Pt replacing Ag in tetragonal Ti2Ag [I4/mmm] (substitution level 1/9) was studied in DFT-r2SCAN, where its density of electronic states g(E) within roughly 0.4 eV on either side of the Fermi level equals 0.649 states/eV per atom.

Within rev-vdW-DF2, a neutral S vacancy defect (site 5 of 7) in trigonal TaW3S7Se [P3m1] (cell size N_atoms = 36) is found to have a density of electronic states g(E) within roughly 0.4 eV on either side of the Fermi level of 0.214 states/eV per atom.

Within DFT-PBEsol, Zn substituting for Al in SiAl2 [I4/mmm] (1 in 18) is found to have a density of electronic states g(E) within roughly 0.4 eV on either side of the Fermi level of 0.407 states/eV per atom.

Within RPBE, Hf2ZrTi2N5 [C2/m] is found to have a density of electronic states g(E) within roughly 0.4 eV on either side of the Fermi level of 0.387 states/eV per atom.

As replacing Si (next to 3 Mn and 6 Sc) in hexagonal ScMnSi [P-62m] (11.1% As substitution) was studied in DFT-PBEsol, where its density of electronic states g(E) within roughly 0.4 eV on either side of the Fermi level equals 0.615 states/eV per atom, its spin polarization near EF equals -25.05 %, its net spin magnetization integrated over the cell equals 17.86 Bohr magnetons and its maximum local spin moment equals 2.178 Bohr magnetons.

hexagonal SnWTe4 [P-6m2] was studied in DFT (LDA), where its density of electronic states g(E) within roughly 0.4 eV on either side of the Fermi level equals 0.371 states/eV per atom.

cubic MoAl12 [Im-3] was studied in DFT-PBEsol, where its density of electronic states g(E) within roughly 0.4 eV on either side of the Fermi level equals 0.319 states/eV per atom.

Sn replacing Sb in beta-Sn-type InSb (6.25% Sn-doped, under -0.8% (001) epitaxial strain) was studied in DFT-PBEsol (remark: doubtful: the k-mesh, or the interpolation on it, may be too coarse), where its density of electronic states g(E) within roughly 0.4 eV on either side of the Fermi level equals 0.431 states/eV per atom.

Within DFT-PBEsol, Au substituting for Ni (site 2 of 3) in PtNi3Si4 [Pm] (16.7% Au) is found to have a density of electronic states g(E) within roughly 0.4 eV on either side of the Fermi level of 0.304 states/eV per atom.

Within DFT-PBEsol, Nb replacing W (site 1 of 2) in trigonal TaW2Mo2C5 [P3m1] (substitution level 1/8) is found to have a density of electronic states g(E) within roughly 0.4 eV on either side of the Fermi level of 0.330 states/eV per atom.

Within DFT-PBEsol, orthorhombic PtNiSi [Imm2] (ε_biaxial = +3%, strain plane (110)) is found to have a density of electronic states g(E) within roughly 0.4 eV on either side of the Fermi level of 0.427 states/eV per atom.

Within DFT-r2SCAN, Ni5Au7AgIn3 [Amm2] is found to have a density of electronic states g(E) within roughly 0.4 eV on either side of the Fermi level of 0.572 states/eV per atom.

Cu on a lattice site in fcc Pt (substitution level 1/27) was studied in DFT-r2SCAN, where its density of electronic states g(E) within roughly 0.4 eV on either side of the Fermi level equals 1.353 states/eV per atom.

Within DFT-PBE, P replacing As (next to 4 Cu and 5 Mn) in tetragonal Mn3CuAs2 [P4mm] (25% P substitution) is found to have a density of electronic states g(E) within roughly 0.4 eV on either side of the Fermi level of 0.598 states/eV per atom, a spin polarization near EF of -30.83 %, a net spin magnetization integrated over the cell of 13.06 Bohr magnetons and a maximum local spin moment of 3.071 Bohr magnetons.

B2 CuZn was studied in r²SCAN+D3(BJ), where its density of electronic states g(E) within roughly 0.4 eV on either side of the Fermi level equals 0.241 states/eV per atom.

Neutral interstitial H in hexagonal WMo2C3 [P-6m2] (cell size N_atoms = 24) was studied in LAK, where its density of electronic states g(E) within roughly 0.4 eV on either side of the Fermi level equals 0.140 states/eV per atom.

In replacing Si (site 2 of 2) in rhombohedral SnSiGe2 [R3m] (substitution level 1/8) was studied in DFT-r2SCAN, where its density of electronic states g(E) within roughly 0.4 eV on either side of the Fermi level equals 0.105 states/eV per atom.

P substituting for S in Nb2SSe3 [P3m1] (1 in 4) was studied in PBE+D3(BJ), where its density of electronic states g(E) within roughly 0.4 eV on either side of the Fermi level equals 0.628 states/eV per atom.

trigonal ReWS3Se [P3m1] was studied in DFT-PBE (remark: doubtful: the average over energy may be far from the value at the Fermi level itself, and can even change the other way), where its density of electronic states g(E) within roughly 0.4 eV on either side of the Fermi level equals 0.467 states/eV per atom.

cubic Si4Ge3C [P-43m] was studied in GFN1-xTB (tight binding), where its density of electronic states g(E) within roughly 0.4 eV on either side of the Fermi level equals 0.160 states/eV per atom.

Ta replacing Ti in tetragonal TiAu4 [I4/m] (25% Ta substitution) was studied in DFT (LDA) (remark: doubtful), where its density of electronic states g(E) within roughly 0.4 eV on either side of the Fermi level equals 0.558 states/eV per atom.

Au replacing Ni in tetragonal YNi2B2C [I4/mmm] (10% Au substitution) was studied in DFT-PBEsol, where its density of electronic states g(E) within roughly 0.4 eV on either side of the Fermi level equals 0.427 states/eV per atom.

Zn replacing B in rhombohedral BAlSb2 [R3m] (substitution level 1/7) was studied in DFT-PBE, where its density of electronic states g(E) within roughly 0.4 eV on either side of the Fermi level equals 0.126 states/eV per atom.

rhombohedral Li2MgAg4Zn [R-3m] was studied in DFT-PBE, where its density of electronic states g(E) within roughly 0.4 eV on either side of the Fermi level equals 0.298 states/eV per atom.